harmonic transition-state theory on optB88-vdW//rev-vdW-DF2 predicts that cyclo[C(CH2)CHCHCHCH]* → cyclo[C(CH)CHCHCHCH]* + H* on Rh(111) (remark: the same calculation in rev-vdW-DF2 missed its lab check on barriers) has a log₁₀ of the forward rate constant kf (s⁻¹) at 200 °C of 2.9, a log₁₀ of the forward rate constant kf (s⁻¹) at 300 °C of 4.7, a log₁₀ of the forward rate constant kf (s⁻¹) at 400 °C of 5.9, a log10 of the site-normalized backward rate constant in s⁻¹ at unit coverages, 300 °C of 8.8 and a log10 of the reactive sticking probability at 300 °C of 0.0.
DD-RSH-CAM predicts that Na in an interstitial position in 2H-molybdenum diselenide (space group P6_3/mmc) (remark: a lower state may be missing; this method missed its lab check) has a most positive thermodynamically stable charge state of 1 e and a lowest stable net charge of 0.00 e.
HSE06 (partly with r²SCAN force constants) + T-matrix and Boltzmann transport gives Ti on a lattice site in diamond-cubic germanium (space group Fd-3m) (charge-neutral) (remark: the same calculation in r2SCAN missed its lab check; from a small supercell, whose images affect the defect strongly) a defect concentration nd that lowers κL by 10% at 300 K of 6.9e+18 cm⁻³ and a defect concentration nd that lowers κL by 50% at 300 K of 1.4e+20 cm⁻³.
ωB97M-V/SMD//B3LYP-D4 gives the reaction in water of the OH⁻ anion with the silicon nitride model compound Si(NHSiH3)(NH2)2-NHSiH3 to break the Si–N bond (1 M etchant, 3 more waters treated explicitly, associative channel, distinct from the lowest-lying path found) (remark: this method missed its lab check; ωB97M-V's Si-N barriers are far below those from measured etch rates) a Gibbs energy of activation at 25 °C taken as the largest increase from the reactants or any preceding minimum of 61.7 kJ mol⁻¹.